Relaxed structures from a DFT study of the Si vacancy on Si-terminated C40 NbSi2(10-11)

They can include metastable forms and reference structures, such as a clean host or a free molecule. Learned potentials proposed many of the starting structures, and made any amorphous part.

A slab (Nb35Si84), relaxed in r2SCAN with the first 55 atoms held:
119
Lattice="11.9856 7.782 0 -11.9856 7.782 0 0 0 24" pbc="T T F"
Nb -3.596 2.395 6.5
Nb 1.199 2.395 6.5
Si -10.728 7.565 6.529
Si -5.934 7.565 6.529
Si -1.14 7.565 6.529
Si 3.654 7.565 6.529
Si 8.449 7.565 6.529
Nb -5.993 10.177 6.5
Nb -1.199 10.177 6.5
Nb 3.596 10.177 6.5
Si -4.794 4.656 7.028
Si 0 4.656 7.028
Si 4.794 4.656 7.028
Si -2.397 12.438 7.028
Si 2.397 12.438 7.028
Si -8.449 6.863 7.642
Si -3.654 6.863 7.642
Si 1.14 6.863 7.642
Si 5.934 6.863 7.642
Si -1.257 14.645 7.642
Si -1.257 1.638 7.699
Si -8.449 9.421 7.699
Si -3.654 9.42 7.699
Si 1.14 9.421 7.699
Si 5.934 9.421 7.699
Si -2.397 3.845 8.313
Si 2.397 3.845 8.313
Si -4.794 11.627 8.313
Si 0 11.627 8.313
Si 4.794 11.627 8.313
Si 1.257 0.936 8.812
Nb -5.993 6.106 8.841
Nb -1.199 6.106 8.841
Nb 3.596 6.106 8.841
Nb 8.39 6.106 8.841
Si -5.934 8.718 8.812
Si -1.14 8.718 8.812
Si 3.654 8.718 8.812
Si 8.449 8.718 8.812
Nb 1.199 13.888 8.841
Nb -4.794 3.143 9.426
Nb 0 3.143 9.426
Nb 4.794 3.143 9.426
Nb -2.397 10.925 9.426
Nb 2.397 10.925 9.426
Si -3.537 5.35 10.04
Si 1.257 5.35 10.04
Si 6.051 5.35 10.04
Nb -8.39 7.962 10.012
Nb -3.596 7.962 10.012
Nb 1.199 7.962 10.012
Nb 5.993 7.962 10.012
Nb 10.787 7.962 10.012
Si -1.14 13.132 10.04
Si 3.654 13.132 10.04
Si -2.413 2.453 10.515
Si 2.396 2.458 10.528
Si -4.801 10.237 10.507
Si 0 10.231 10.504
Si 4.788 10.23 10.505
Si -6.044 4.646 11.149
Si -1.263 4.691 11.123
Si 3.559 4.643 11.175
Si -10.808 7.162 11.232
Si -6.065 7.194 11.223
Si -1.259 7.218 11.221
Si 3.526 7.181 11.217
Si 8.32 7.199 11.234
Si -3.642 12.448 11.153
Si 1.149 12.431 11.151
Si 0.071 1.541 11.845
Si -2.42 9.428 11.828
Si 2.353 9.426 11.835
Si -7.228 9.421 11.872
Si 7.17 9.418 11.914
Si -3.553 6.537 12.317
Si 1.216 6.527 12.331
Nb -5.965 11.648 12.34
Nb 3.623 11.64 12.328
Nb -1.169 11.651 12.315
Nb -3.591 3.916 12.356
Nb 1.219 3.873 12.396
Si -8.337 6.505 12.415
Si 6.025 6.507 12.402
Si -1.168 14.262 12.387
Nb 4.727 8.739 12.936
Nb 9.566 8.706 12.933
Nb -4.795 8.764 12.911
Nb -9.572 8.722 12.973
Nb -0.045 8.777 12.955
Si -1.158 3.15 13.078
Si -3.537 10.996 13.406
Si 1.232 10.987 13.443
Nb -5.943 5.747 13.486
Nb -1.182 5.756 13.5
Nb 3.596 5.763 13.495
Nb 8.416 5.762 13.515
Si 6.021 10.967 13.456
Nb 1.244 13.524 13.503
Si 3.584 3.183 13.552
Si -0.076 0.149 13.996
Si -7.116 8.011 14.048
Si 2.359 8.044 14.03
Si -2.427 8.009 14.069
Si 7.094 7.988 14.082
Si 6.033 5.197 14.634
Si -3.58 5.625 14.64
Si 1.238 5.612 14.612
Si -1.132 12.99 14.65
Si 3.67 12.959 14.638
Si -6.053 10.347 14.745
Si 3.528 10.35 14.749
Si -1.249 10.466 14.785
Si -2.393 3.561 15.045
Si 0.045 3.634 15.083
Si -3.655 9.631 15.379
Si 1.179 9.615 15.439
Si 5.783 9.573 15.371
Si -8.284 9.516 15.475

A slab (Nb35Si84), relaxed in r2SCAN with the first 55 atoms held:
119
Lattice="11.9856 7.782 0 -11.9856 7.782 0 0 0 24" pbc="T T F"
Nb -3.596 2.395 6.5
Nb 1.199 2.395 6.5
Si -10.728 7.565 6.529
Si -5.934 7.565 6.529
Si -1.14 7.565 6.529
Si 3.654 7.565 6.529
Si 8.449 7.565 6.529
Nb -5.993 10.177 6.5
Nb -1.199 10.177 6.5
Nb 3.596 10.177 6.5
Si -4.794 4.656 7.028
Si 0 4.656 7.028
Si 4.794 4.656 7.028
Si -2.397 12.438 7.028
Si 2.397 12.438 7.028
Si -8.449 6.863 7.642
Si -3.654 6.863 7.642
Si 1.14 6.863 7.642
Si 5.934 6.863 7.642
Si -1.257 14.645 7.642
Si -1.257 1.638 7.699
Si -8.449 9.421 7.699
Si -3.654 9.42 7.699
Si 1.14 9.421 7.699
Si 5.934 9.421 7.699
Si -2.397 3.845 8.313
Si 2.397 3.845 8.313
Si -4.794 11.627 8.313
Si 0 11.627 8.313
Si 4.794 11.627 8.313
Si 1.257 0.936 8.812
Nb -5.993 6.106 8.841
Nb -1.199 6.106 8.841
Nb 3.596 6.106 8.841
Nb 8.39 6.106 8.841
Si -5.934 8.718 8.812
Si -1.14 8.718 8.812
Si 3.654 8.718 8.812
Si 8.449 8.718 8.812
Nb 1.199 13.888 8.841
Nb -4.794 3.143 9.426
Nb 0 3.143 9.426
Nb 4.794 3.143 9.426
Nb -2.397 10.925 9.426
Nb 2.397 10.925 9.426
Si -3.537 5.35 10.04
Si 1.257 5.35 10.04
Si 6.051 5.35 10.04
Nb -8.39 7.962 10.012
Nb -3.596 7.962 10.012
Nb 1.199 7.962 10.012
Nb 5.993 7.962 10.012
Nb 10.787 7.962 10.012
Si -1.14 13.132 10.04
Si 3.654 13.132 10.04
Si -2.402 2.447 10.508
Si 2.401 2.44 10.531
Si 0.01 10.237 10.511
Si 4.769 10.244 10.549
Si -4.819 10.251 10.546
Si -1.262 4.651 11.144
Si -6.025 4.65 11.154
Si 3.53 4.625 11.168
Si -10.848 7.205 11.245
Si -6.057 7.196 11.205
Si -1.233 7.193 11.238
Si 3.494 7.175 11.233
Si 8.339 7.194 11.222
Si -3.631 12.429 11.168
Si 1.147 12.438 11.166
Si -2.384 9.399 11.837
Si 7.16 9.41 11.849
Si -0.014 1.615 11.854
Si -7.214 9.447 11.874
Si 2.396 9.45 11.868
Si -8.333 6.518 12.199
Si 6.065 6.507 12.243
Nb -3.586 3.862 12.323
Nb 1.156 3.878 12.256
Nb -1.164 11.647 12.319
Si -3.525 6.467 12.38
Si 1.213 6.494 12.424
Si -1.167 14.284 12.413
Nb -5.973 11.673 12.47
Nb 3.64 11.707 12.452
Nb -4.768 8.687 12.868
Nb 4.796 8.684 12.935
Nb 9.535 8.747 12.943
Nb -9.611 8.747 13.044
Nb -0.003 8.794 12.979
Si -1.147 3.166 13.425
Si -3.544 10.933 13.437
Si 3.508 3.207 13.506
Nb -1.169 5.72 13.502
Nb 3.599 5.744 13.484
Nb 8.428 5.748 13.511
Nb -5.939 5.783 13.472
Si 1.268 11.033 13.532
Si 6.014 10.988 13.463
Nb 1.192 13.576 13.492
Si -2.366 7.945 14.031
Si -0.067 0.23 14.07
Si 2.386 7.997 14.058
Si 7.209 8.041 14.088
Si -7.055 8.19 14.074
Si 5.988 5.816 14.532
Si -8.396 6.17 14.525
Si -3.552 5.211 14.641
Si 1.072 2.7 14.673
Si 1.264 5.122 14.672
Si 3.596 10.182 14.697
Si -1.153 12.96 14.668
Si -3.55 2.676 14.787
Si -5.782 10.185 14.813
Si -1.286 10.468 14.776
Si -3.536 9.493 15.402
Si 5.947 9.632 15.412
Si -1.229 1.817 15.452
Si 1.2 9.575 15.471

A slab (Nb35Si84), relaxed in r2SCAN with the first 55 atoms held:
119
Lattice="11.9856 7.782 0 -11.9856 7.782 0 0 0 24" pbc="T T F"
Nb -3.596 2.395 6.5
Nb 1.199 2.395 6.5
Si -10.728 7.565 6.529
Si -5.934 7.565 6.529
Si -1.14 7.565 6.529
Si 3.654 7.565 6.529
Si 8.449 7.565 6.529
Nb -5.993 10.177 6.5
Nb -1.199 10.177 6.5
Nb 3.596 10.177 6.5
Si -4.794 4.656 7.028
Si 0 4.656 7.028
Si 4.794 4.656 7.028
Si -2.397 12.438 7.028
Si 2.397 12.438 7.028
Si -8.449 6.863 7.642
Si -3.654 6.863 7.642
Si 1.14 6.863 7.642
Si 5.934 6.863 7.642
Si -1.257 14.645 7.642
Si -1.257 1.638 7.699
Si -8.449 9.421 7.699
Si -3.654 9.42 7.699
Si 1.14 9.421 7.699
Si 5.934 9.421 7.699
Si -2.397 3.845 8.313
Si 2.397 3.845 8.313
Si -4.794 11.627 8.313
Si 0 11.627 8.313
Si 4.794 11.627 8.313
Si 1.257 0.936 8.812
Nb -5.993 6.106 8.841
Nb -1.199 6.106 8.841
Nb 3.596 6.106 8.841
Nb 8.39 6.106 8.841
Si -5.934 8.718 8.812
Si -1.14 8.718 8.812
Si 3.654 8.718 8.812
Si 8.449 8.718 8.812
Nb 1.199 13.888 8.841
Nb -4.794 3.143 9.426
Nb 0 3.143 9.426
Nb 4.794 3.143 9.426
Nb -2.397 10.925 9.426
Nb 2.397 10.925 9.426
Si -3.537 5.35 10.04
Si 1.257 5.35 10.04
Si 6.051 5.35 10.04
Nb -8.39 7.962 10.012
Nb -3.596 7.962 10.012
Nb 1.199 7.962 10.012
Nb 5.993 7.962 10.012
Nb 10.787 7.962 10.012
Si -1.14 13.132 10.04
Si 3.654 13.132 10.04
Si -2.389 2.449 10.506
Si 2.373 2.467 10.538
Si -4.797 10.231 10.513
Si -0.013 10.237 10.547
Si 4.796 10.238 10.505
Si -3.664 12.435 11.137
Si 3.565 4.647 11.16
Si -6.03 4.654 11.156
Si -1.249 4.654 11.159
Si -10.884 7.184 11.224
Si -6.05 7.19 11.235
Si -1.273 7.204 11.239
Si 3.559 7.189 11.205
Si 8.353 7.198 11.228
Si 1.136 12.423 11.166
Si -7.211 9.403 11.85
Si 2.401 9.384 11.816
Si 7.203 9.4 11.831
Si -0.008 1.669 11.858
Si -2.415 9.418 11.868
Si 1.282 6.502 12.196
Nb -3.554 3.86 12.31
Nb -5.985 11.658 12.316
Si -8.333 6.473 12.381
Si -3.581 6.496 12.391
Si 6.047 6.492 12.39
Nb 3.613 11.632 12.351
Nb -1.219 11.683 12.359
Si -1.183 14.278 12.432
Nb 1.243 3.919 12.451
Nb -9.581 8.702 12.883
Nb 4.8 8.729 12.891
Nb -0.02 8.692 13.025
Nb -4.835 8.775 12.968
Nb 9.587 8.796 12.985
Nb 8.355 5.754 13.433
Si 1.25 10.908 13.435
Si 6.059 10.945 13.413
Si 3.619 3.2 13.454
Si -1.132 3.252 13.526
Nb -5.96 5.727 13.512
Nb -1.206 5.786 13.478
Nb 3.643 5.793 13.486
Si -3.567 10.994 13.466
Nb 1.254 13.496 13.526
Si 0.024 0.231 14.02
Si 7.198 7.986 14.038
Si -2.484 7.946 14.073
Si -7.208 7.955 14.067
Si 2.509 8.259 14.081
Si 1.175 6.249 14.527
Si -1.477 10.261 14.625
Si 3.661 13.009 14.64
Si 1.229 2.39 14.695
Si -3.553 5.169 14.661
Si 6.022 5.171 14.661
Si -3.701 2.678 14.754
Si 3.759 10.369 14.811
Si -6.072 10.468 14.776
Si -0.201 12.121 14.997
Si -8.442 9.546 15.383
Si 6.037 9.55 15.427
Si -1.188 1.799 15.463
Si -3.696 9.527 15.476

A slab (Nb35Si84), relaxed in r2SCAN with the first 55 atoms held:
119
Lattice="11.9856 7.782 0 -11.9856 7.782 0 0 0 24" pbc="T T F"
Nb -3.596 2.395 6.5
Nb 1.199 2.395 6.5
Si -10.728 7.565 6.529
Si -5.934 7.565 6.529
Si -1.14 7.565 6.529
Si 3.654 7.565 6.529
Si 8.449 7.565 6.529
Nb -5.993 10.177 6.5
Nb -1.199 10.177 6.5
Nb 3.596 10.177 6.5
Si -4.794 4.656 7.028
Si 0 4.656 7.028
Si 4.794 4.656 7.028
Si -2.397 12.438 7.028
Si 2.397 12.438 7.028
Si -8.449 6.863 7.642
Si -3.654 6.863 7.642
Si 1.14 6.863 7.642
Si 5.934 6.863 7.642
Si -1.257 14.645 7.642
Si -1.257 1.638 7.699
Si -8.449 9.421 7.699
Si -3.654 9.42 7.699
Si 1.14 9.421 7.699
Si 5.934 9.421 7.699
Si -2.397 3.845 8.313
Si 2.397 3.845 8.313
Si -4.794 11.627 8.313
Si 0 11.627 8.313
Si 4.794 11.627 8.313
Si 1.257 0.936 8.812
Nb -5.993 6.106 8.841
Nb -1.199 6.106 8.841
Nb 3.596 6.106 8.841
Nb 8.39 6.106 8.841
Si -5.934 8.718 8.812
Si -1.14 8.718 8.812
Si 3.654 8.718 8.812
Si 8.449 8.718 8.812
Nb 1.199 13.888 8.841
Nb -4.794 3.143 9.426
Nb 0 3.143 9.426
Nb 4.794 3.143 9.426
Nb -2.397 10.925 9.426
Nb 2.397 10.925 9.426
Si -3.537 5.35 10.04
Si 1.257 5.35 10.04
Si 6.051 5.35 10.04
Nb -8.39 7.962 10.012
Nb -3.596 7.962 10.012
Nb 1.199 7.962 10.012
Nb 5.993 7.962 10.012
Nb 10.787 7.962 10.012
Si -1.14 13.132 10.04
Si 3.654 13.132 10.04
Si -2.391 2.447 10.523
Si 2.383 2.453 10.518
Si -4.794 10.234 10.506
Si -0.004 10.226 10.504
Si 4.789 10.226 10.503
Si -6.049 4.657 11.141
Si -1.242 4.642 11.178
Si 3.549 4.659 11.152
Si -10.871 7.176 11.225
Si -6.05 7.19 11.23
Si -1.261 7.189 11.228
Si 3.516 7.183 11.225
Si 8.338 7.198 11.245
Si -3.641 12.438 11.156
Si 1.154 12.428 11.152
Si -7.195 9.408 11.838
Si 7.178 9.4 11.848
Si -0.022 1.645 11.862
Si -2.427 9.406 11.85
Si 2.361 9.405 11.851
Nb -3.601 3.887 12.284
Nb -1.171 11.639 12.317
Nb 3.615 11.639 12.315
Nb -5.965 11.659 12.318
Nb 1.237 3.875 12.392
Si -8.351 6.477 12.397
Si -3.578 6.505 12.424
Si 6.023 6.503 12.408
Si -1.174 14.27 12.413
Si 1.234 6.487 12.458
Nb -9.589 8.716 12.885
Nb -0.031 8.759 12.948
Nb 4.761 8.753 12.92
Nb -4.824 8.771 12.954
Nb 9.548 8.753 13.009
Si -3.532 10.985 13.436
Si 1.232 10.991 13.437
Si 6.05 10.963 13.401
Si -1.252 3.167 13.463
Si 3.644 3.18 13.45
Nb -5.98 5.741 13.492
Nb -1.237 5.745 13.517
Nb 3.642 5.75 13.486
Nb 8.403 5.752 13.51
Nb 1.226 13.537 13.492
Si 0.014 0.241 14.018
Si -7.187 7.979 14.03
Si 2.4 8.038 14.032
Si -2.417 8.023 14.057
Si 7.163 8.002 14.069
Si 3.635 12.978 14.636
Si -3.781 2.726 14.703
Si -3.6 5.171 14.67
Si 6.032 5.194 14.66
Si 3.573 10.407 14.739
Si -1.148 12.983 14.659
Si 1.434 2.351 14.787
Si -1.247 10.426 14.753
Si -5.992 10.464 14.757
Si 0.274 4.303 15.002
Si -3.601 9.618 15.439
Si 1.197 9.626 15.43
Si 5.917 9.584 15.402
Si -8.275 9.559 15.459

A slab (Nb35Si84), relaxed in r2SCAN with the first 55 atoms held:
119
Lattice="11.9856 7.782 0 -11.9856 7.782 0 0 0 24" pbc="T T F"
Nb -3.596 2.395 6.5
Nb 1.199 2.395 6.5
Si -10.728 7.565 6.529
Si -5.934 7.565 6.529
Si -1.14 7.565 6.529
Si 3.654 7.565 6.529
Si 8.449 7.565 6.529
Nb -5.993 10.177 6.5
Nb -1.199 10.177 6.5
Nb 3.596 10.177 6.5
Si -4.794 4.656 7.028
Si 0 4.656 7.028
Si 4.794 4.656 7.028
Si -2.397 12.438 7.028
Si 2.397 12.438 7.028
Si -8.449 6.863 7.642
Si -3.654 6.863 7.642
Si 1.14 6.863 7.642
Si 5.934 6.863 7.642
Si -1.257 14.645 7.642
Si -1.257 1.638 7.699
Si -8.449 9.421 7.699
Si -3.654 9.42 7.699
Si 1.14 9.421 7.699
Si 5.934 9.421 7.699
Si -2.397 3.845 8.313
Si 2.397 3.845 8.313
Si -4.794 11.627 8.313
Si 0 11.627 8.313
Si 4.794 11.627 8.313
Si 1.257 0.936 8.812
Nb -5.993 6.106 8.841
Nb -1.199 6.106 8.841
Nb 3.596 6.106 8.841
Nb 8.39 6.106 8.841
Si -5.934 8.718 8.812
Si -1.14 8.718 8.812
Si 3.654 8.718 8.812
Si 8.449 8.718 8.812
Nb 1.199 13.888 8.841
Nb -4.794 3.143 9.426
Nb 0 3.143 9.426
Nb 4.794 3.143 9.426
Nb -2.397 10.925 9.426
Nb 2.397 10.925 9.426
Si -3.537 5.35 10.04
Si 1.257 5.35 10.04
Si 6.051 5.35 10.04
Nb -8.39 7.962 10.012
Nb -3.596 7.962 10.012
Nb 1.199 7.962 10.012
Nb 5.993 7.962 10.012
Nb 10.787 7.962 10.012
Si -1.14 13.132 10.04
Si 3.654 13.132 10.04
Si -2.402 2.447 10.546
Si 2.404 2.454 10.497
Si -4.791 10.236 10.505
Si -0.003 10.228 10.511
Si 4.783 10.226 10.508
Si -6.056 4.643 11.144
Si -1.263 4.641 11.166
Si 3.565 4.658 11.155
Si -10.854 7.17 11.23
Si -6.056 7.185 11.227
Si -1.26 7.18 11.245
Si 3.512 7.178 11.227
Si -3.632 12.45 11.16
Si 1.15 12.427 11.163
Si 8.339 7.211 11.26
Si 0.013 1.6 11.818
Si -7.186 9.411 11.829
Si -2.422 9.41 11.842
Si 2.347 9.408 11.858
Si 7.167 9.421 11.898
Nb -3.621 3.919 12.306
Nb 1.253 3.855 12.324
Si -3.565 6.522 12.342
Nb 3.613 11.633 12.334
Nb -5.948 11.658 12.322
Nb -1.179 11.651 12.311
Si -8.351 6.486 12.39
Si 1.194 6.489 12.414
Si 6.026 6.509 12.412
Si -1.164 14.302 12.454
Nb -9.567 8.741 12.902
Nb 4.728 8.732 12.935
Nb -4.817 8.761 12.942
Nb -0.042 8.764 12.965
Nb 9.566 8.784 13.008
Si -1.012 3.157 13.388
Si 3.663 3.184 13.422
Si -3.532 10.985 13.422
Si 6.017 10.956 13.446
Nb -5.971 5.737 13.485
Nb -1.203 5.693 13.539
Nb 3.596 5.739 13.506
Nb 8.413 5.759 13.524
Si 1.222 10.999 13.451
Nb 1.217 13.551 13.499
Si 0.077 0.359 14.023
Si -7.181 7.991 14.023
Si 2.352 8.002 14.044
Si -2.43 7.978 14.068
Si 7.099 7.995 14.099
Si 6.029 5.205 14.649
Si -3.611 5.455 14.631
Si 3.629 13.002 14.621
Si 1.216 5.177 14.662
Si 3.512 10.332 14.73
Si -1.14 12.975 14.672
Si 1.367 2.566 14.773
Si -2.789 3.249 14.828
Si -6.013 10.437 14.753
Si -1.273 10.462 14.763
Si -8.319 9.574 15.424
Si -3.622 9.611 15.412
Si 1.174 9.602 15.428
Si 5.77 9.591 15.374

A slab (Nb35Si84), relaxed in r2SCAN with the first 55 atoms held:
119
Lattice="11.9856 7.782 0 -11.9856 7.782 0 0 0 24" pbc="T T F"
Nb -3.596 2.395 6.5
Nb 1.199 2.395 6.5
Si -10.728 7.565 6.529
Si -5.934 7.565 6.529
Si -1.14 7.565 6.529
Si 3.654 7.565 6.529
Si 8.449 7.565 6.529
Nb -5.993 10.177 6.5
Nb -1.199 10.177 6.5
Nb 3.596 10.177 6.5
Si -4.794 4.656 7.028
Si 0 4.656 7.028
Si 4.794 4.656 7.028
Si -2.397 12.438 7.028
Si 2.397 12.438 7.028
Si -8.449 6.863 7.642
Si -3.654 6.863 7.642
Si 1.14 6.863 7.642
Si 5.934 6.863 7.642
Si -1.257 14.645 7.642
Si -1.257 1.638 7.699
Si -8.449 9.421 7.699
Si -3.654 9.42 7.699
Si 1.14 9.421 7.699
Si 5.934 9.421 7.699
Si -2.397 3.845 8.313
Si 2.397 3.845 8.313
Si -4.794 11.627 8.313
Si 0 11.627 8.313
Si 4.794 11.627 8.313
Si 1.257 0.936 8.812
Nb -5.993 6.106 8.841
Nb -1.199 6.106 8.841
Nb 3.596 6.106 8.841
Nb 8.39 6.106 8.841
Si -5.934 8.718 8.812
Si -1.14 8.718 8.812
Si 3.654 8.718 8.812
Si 8.449 8.718 8.812
Nb 1.199 13.888 8.841
Nb -4.794 3.143 9.426
Nb 0 3.143 9.426
Nb 4.794 3.143 9.426
Nb -2.397 10.925 9.426
Nb 2.397 10.925 9.426
Si -3.537 5.35 10.04
Si 1.257 5.35 10.04
Si 6.051 5.35 10.04
Nb -8.39 7.962 10.012
Nb -3.596 7.962 10.012
Nb 1.199 7.962 10.012
Nb 5.993 7.962 10.012
Nb 10.787 7.962 10.012
Si -1.14 13.132 10.04
Si 3.654 13.132 10.04
Si -2.411 2.459 10.529
Si 2.379 2.465 10.521
Si -4.796 10.232 10.514
Si -0.002 10.229 10.502
Si 4.789 10.225 10.501
Si -6.056 4.644 11.139
Si -1.248 4.67 11.148
Si 3.547 4.657 11.153
Si -10.854 7.161 11.225
Si -6.058 7.191 11.226
Si -1.234 7.216 11.205
Si 3.509 7.181 11.218
Si 8.328 7.183 11.231
Si -3.638 12.437 11.157
Si 1.156 12.418 11.162
Si 0.008 1.622 11.845
Si -7.179 9.413 11.839
Si -2.431 9.421 11.838
Si 2.357 9.404 11.849
Si 7.206 9.411 11.901
Si -3.521 6.551 12.232
Nb -3.598 3.938 12.349
Nb -1.179 11.645 12.31
Nb 3.625 11.621 12.334
Nb -5.965 11.659 12.33
Nb 1.219 3.884 12.401
Si -8.348 6.464 12.392
Si 6.02 6.506 12.403
Si -1.15 14.278 12.416
Si 1.244 6.486 12.451
Nb -9.558 8.721 12.844
Nb 4.746 8.743 12.905
Nb -0.04 8.757 12.941
Nb -4.817 8.742 12.971
Nb 9.58 8.694 12.966
Si -1.286 3.154 13.341
Si -3.539 10.986 13.445
Si 6.039 10.955 13.437
Si 3.648 3.19 13.459
Nb -5.951 5.739 13.476
Nb -1.194 5.764 13.477
Nb 3.638 5.756 13.478
Nb 8.412 5.763 13.507
Si 1.235 10.98 13.452
Nb 1.233 13.523 13.497
Si -7.202 7.962 14.036
Si 2.386 8.033 14.022
Si 0.127 0.23 14.085
Si 7.09 7.987 14.088
Si -2.38 8.083 14.069
Si -3.583 5.84 14.496
Si 3.647 12.991 14.624
Si 1.433 2.299 14.747
Si 6.035 5.205 14.661
Si 3.522 10.315 14.725
Si -1.147 12.978 14.655
Si -5.976 10.445 14.758
Si -1.243 10.462 14.759
Si -0.074 3.996 15.194
Si -1.246 1.756 15.368
Si -8.3 9.54 15.448
Si 1.192 9.597 15.447
Si 5.776 9.57 15.362
Si -3.589 9.657 15.478

A slab (Nb35Si84), relaxed in r2SCAN with the first 55 atoms held:
119
Lattice="11.9856 7.782 0 -11.9856 7.782 0 0 0 24" pbc="T T F"
Nb -3.596 2.395 6.5
Nb 1.199 2.395 6.5
Si -10.728 7.565 6.529
Si -5.934 7.565 6.529
Si -1.14 7.565 6.529
Si 3.654 7.565 6.529
Si 8.449 7.565 6.529
Nb -5.993 10.177 6.5
Nb -1.199 10.177 6.5
Nb 3.596 10.177 6.5
Si -4.794 4.656 7.028
Si 0 4.656 7.028
Si 4.794 4.656 7.028
Si -2.397 12.438 7.028
Si 2.397 12.438 7.028
Si -8.449 6.863 7.642
Si -3.654 6.863 7.642
Si 1.14 6.863 7.642
Si 5.934 6.863 7.642
Si -1.257 14.645 7.642
Si -1.257 1.638 7.699
Si -8.449 9.421 7.699
Si -3.654 9.42 7.699
Si 1.14 9.421 7.699
Si 5.934 9.421 7.699
Si -2.397 3.845 8.313
Si 2.397 3.845 8.313
Si -4.794 11.627 8.313
Si 0 11.627 8.313
Si 4.794 11.627 8.313
Si 1.257 0.936 8.812
Nb -5.993 6.106 8.841
Nb -1.199 6.106 8.841
Nb 3.596 6.106 8.841
Nb 8.39 6.106 8.841
Si -5.934 8.718 8.812
Si -1.14 8.718 8.812
Si 3.654 8.718 8.812
Si 8.449 8.718 8.812
Nb 1.199 13.888 8.841
Nb -4.794 3.143 9.426
Nb 0 3.143 9.426
Nb 4.794 3.143 9.426
Nb -2.397 10.925 9.426
Nb 2.397 10.925 9.426
Si -3.537 5.35 10.04
Si 1.257 5.35 10.04
Si 6.051 5.35 10.04
Nb -8.39 7.962 10.012
Nb -3.596 7.962 10.012
Nb 1.199 7.962 10.012
Nb 5.993 7.962 10.012
Nb 10.787 7.962 10.012
Si -1.14 13.132 10.04
Si 3.654 13.132 10.04
Si -2.392 2.438 10.531
Si 2.371 2.471 10.544
Si -4.791 10.236 10.506
Si -0.004 10.227 10.514
Si 4.79 10.226 10.503
Si -6.054 4.655 11.141
Si -1.264 4.63 11.172
Si 3.552 4.647 11.168
Si -10.875 7.179 11.227
Si -6.042 7.189 11.23
Si -1.279 7.181 11.24
Si 3.541 7.19 11.221
Si -3.637 12.437 11.161
Si 1.155 12.431 11.151
Si 8.343 7.197 11.253
Si -7.188 9.409 11.836
Si 2.363 9.409 11.847
Si -0.017 1.669 11.869
Si -2.415 9.409 11.853
Si 7.173 9.393 11.851
Nb -3.635 3.883 12.255
Si 1.245 6.533 12.26
Nb -1.167 11.646 12.324
Nb 3.613 11.638 12.314
Nb -5.959 11.653 12.322
Si -8.326 6.466 12.385
Si -3.574 6.496 12.427
Si 6.035 6.5 12.417
Si -1.17 14.285 12.433
Nb 1.218 3.901 12.458
Nb -9.549 8.698 12.865
Nb 4.749 8.736 12.94
Nb -4.813 8.772 12.945
Nb -0.027 8.753 12.979
Nb 9.559 8.783 13.004
Si 6.037 10.95 13.402
Si -3.531 10.983 13.443
Si 1.236 10.99 13.437
Si -1.265 3.218 13.512
Si 3.637 3.176 13.451
Nb -5.957 5.726 13.498
Nb -1.192 5.753 13.497
Nb 3.626 5.76 13.507
Nb 8.412 5.751 13.516
Nb 1.241 13.536 13.488
Si 0.099 0.307 14
Si -7.164 7.961 14.025
Si -2.43 8.01 14.062
Si 7.17 8 14.073
Si 2.403 8.069 14.078
Si 1.203 5.803 14.542
Si 3.645 12.993 14.635
Si -3.732 2.719 14.675
Si -3.532 5.136 14.665
Si 6.039 5.185 14.66
Si -1.128 12.992 14.665
Si 1.362 2.339 14.782
Si -6.016 10.444 14.769
Si -1.261 10.429 14.757
Si 3.609 10.441 14.763
Si -8.336 9.514 15.393
Si -3.605 9.607 15.438
Si 5.944 9.595 15.417
Si 1.191 9.673 15.448
